First-principles data

Compound	Space group	Case	Theory	Remark	Result
BeO₂H₂ (001)/PbTe (100) junction	-	-	r²SCAN+rVV10 with HSE06 band edges	-	hole barrier from BeO₂H₂ into PbTe -4.62 eV; electron barrier from PbTe into BeO₂H₂ 2.60 eV
BeGeAs2	I-42d	(213) surface	r²SCAN+rVV10	may be polar	specific surface energy 1.21 J/m²
MoPt2-type VNi₂	-	-	DFT (r2SCAN)	-	G 95 GPa; Young's modulus 250 GPa
In₂Si₂O₇ (110)/Si (100) junction, fit 2	-	-	r²SCAN+rVV10 with HSE06 band edges	-	hole barrier from In₂Si₂O₇ into Si -3.96 eV; electron barrier from Si into In₂Si₂O₇ -0.296 eV
LaMg₂ (111)/TiSi (001) interface	-	-	r²SCAN+rVV10	-	work of interfacial separation 2.36 J/m²; smallest cross-interface atomic separation 2.69 Å; contact potential difference (CPD) -0.830 eV
Rh2B	Pnma	-	DFT (r2SCAN)	-	G 58 GPa; Young's modulus 160 GPa
K₂PdCl₄ (001) contacted by TiN (100)	-	-	r²SCAN+rVV10 with HSE06 band edges	this method failed a lab check: a barrier's change between two metals on one substrate	n-type Schottky barrier height 1.03 eV; p-type Schottky barrier height 2.02 eV
LaGaO₃ (100)/Cu₃VSe₄ (110) junction	-	-	r²SCAN+rVV10 with HSE06 band edges	-	hole barrier from LaGaO₃ into Cu₃VSe₄ -2.44 eV; electron barrier from Cu₃VSe₄ into LaGaO₃ 1.36 eV
Cu(111) on TiN(110) (rock salt structure)	-	-	r²SCAN+rVV10	-	work of separation (WoS) 2.67 J/m²; adhesion work (no more than twice the surface energy of the metal) 2.67 J/m²; angle of contact 63.7 degrees; metal–substrate distance 2.13 Å
Ag(111) on Sn-ended CaSnO3(010) (orthorhombic perovskite structure)	-	-	r²SCAN+rVV10 with HSE06 band edges	-	n-type Schottky barrier height 1.33 eV
Pd6Au5As	Cmmm	partner: MgO(001)	DFT (r2SCAN)	-	r²SCAN work of adhesion Wad with MgO(001) 0.59 J/m²
Pt (111)/fcc Co (110) interface, fit 4	-	-	r²SCAN+rVV10	-	work of interfacial separation 4.83 J/m²; smallest cross-interface atomic separation 2.46 Å; contact potential difference (CPD) 1.20 eV